[r²SCAN+rVV10] LiCaAlF6 [P-31c] (remark: without LO-TO splitting): highest optical phonon frequency at Γ = 716 1/cm
[DFT-r2SCAN] AcPaPt2P2 [#164]: transport spin polarisation Pt (negative for minority spin) = 0.0 %, minimum plasma frequency over all directions = 1.79 eV, largest principal plasma frequency = 1.92 eV, ρλ product = 39.7 10⁻¹⁶ Ω m², ρ0λ along the optimal transport axis = 35.0 10⁻¹⁶ Ω m², ρλ along the worst axis = 42.6 10⁻¹⁶ Ω m²